DFT results

At the r2SCAN+rVV10 level, Pb3Bi2Po2S4 (space group R-3m) shows an exfoliation energy (E_exf) of 21.6 meV/Å², a layer exfoliation energy (ΔE_exf) of 31 meV atom⁻¹ and an ionisation energy I of the free-standing layer of 4.95 eV.
At the r2SCAN+rVV10 level, AtPoRh (space group C2/m) shows an exfoliation energy (E_exf) of 20.3 meV/Å², a layer exfoliation energy (ΔE_exf) of 97 meV atom⁻¹ and an ionisation energy I of the free-standing layer of 4.82 eV.
At the r2SCAN+rVV10 level, PbS (space group Cmcm) shows an exfoliation energy (E_exf) of 28.9 meV/Å², a layer exfoliation energy (ΔE_exf) of 127 meV atom⁻¹, an ionisation energy I of the free-standing layer of 4.61 eV and an electron affinity of the monolayer of 2.53 eV.
At the r2SCAN+rVV10 level, C4H6Ag2F6O7S2 (space group P-1) shows an exfoliation energy (E_exf) of 10.6 meV/Å², a layer exfoliation energy (ΔE_exf) of 11 meV atom⁻¹, an ionisation energy I of the free-standing layer of 6.15 eV and an electron affinity of the monolayer of 2.78 eV.
At the r2SCAN+rVV10 level, SbSe4Zr (space group C2/m) shows an exfoliation energy (E_exf) of 17.3 meV/Å², a layer exfoliation energy (ΔE_exf) of 74 meV atom⁻¹, an exfoliation energy relative to a lower-energy bulk stacking of 17.7 meV/Å², a single-layer electronic density of states at the Fermi energy of 0.37 per eV per atom and a monolayer WF of 5.79 eV.
At the r2SCAN+rVV10 level, S6TaZr2 (space group C2/m) shows an exfoliation energy (E_exf) of 20.0 meV/Å², a layer exfoliation energy (ΔE_exf) of 73 meV atom⁻¹, an exfoliation energy relative to a lower-energy bulk stacking of 20.3 meV/Å², a single-layer electronic density of states at the Fermi energy of 0.29 per eV per atom and a monolayer WF of 5.33 eV.
At the r2SCAN+rVV10 level, C2H2AgClN2S2 (space group P212121) shows an exfoliation energy (E_exf) of 19.7 meV/Å², a layer exfoliation energy (ΔE_exf) of 32 meV atom⁻¹, an ionisation energy I of the free-standing layer of 6.04 eV and an electron affinity of the monolayer of 3.54 eV.
At the r2SCAN+rVV10 level, CoNbTe2 (space group Cmce) shows an exfoliation energy (E_exf) of 24.9 meV/Å², a layer exfoliation energy (ΔE_exf) of 77 meV atom⁻¹, a single-layer electronic density of states at the Fermi energy of 0.53 per eV per atom, a monolayer WF of 4.49 eV and a monolayer thickness between outermost atomic centers of 4.68 angstrom.
At the r2SCAN+rVV10 level, ClNaO3U (space group P2_1/m) shows an exfoliation energy (E_exf) of 11.6 meV/Å², a layer exfoliation energy (ΔE_exf) of 24 meV atom⁻¹ and an exfoliation energy relative to a lower-energy bulk stacking of 14.6 meV/Å².
According to r2SCAN+rVV10, NbS2 (space group Cmcm) has an exfoliation energy (E_exf) of 22.8 meV/Å², a layer exfoliation energy (ΔE_exf) of 73 meV atom⁻¹, an ionisation energy I of the free-standing layer of 6.33 eV and an electron affinity of the monolayer of 6.05 eV.
According to r2SCAN+rVV10, CrS5SeTa2 (space group Cm) has an exfoliation energy (E_exf) of 21.3 meV/Å², a layer exfoliation energy (ΔE_exf) of 67 meV atom⁻¹, an exfoliation energy relative to a lower-energy bulk stacking of 21.6 meV/Å² and a single-layer electronic density of states at the Fermi energy of 0.41 per eV per atom.
At the r2SCAN+rVV10 level, TaTe3 (space group Cmcm) shows an exfoliation energy (E_exf) of 28.7 meV/Å², a layer exfoliation energy (ΔE_exf) of 114 meV atom⁻¹, a single-layer electronic density of states at the Fermi energy of 0.43 per eV per atom, a monolayer WF of 4.93 eV and a monolayer thickness between outermost atomic centers of 4.42 angstrom.